Crystal & Space group & Functional & Density [g/cm³] & Energy above competing phases [meV/atom] & Cohesive energy [eV/atom] \\
\hline
InZn$_2$PSe$_2$ & Imm2 & r2SCAN+rVV10 & 5.12 & 19 & 3.14 \\
TiMg$_4$N$_4$ & P$\bar{1}$ & r2SCAN meta-GGA & 3.13 & 34 & 4.58 \\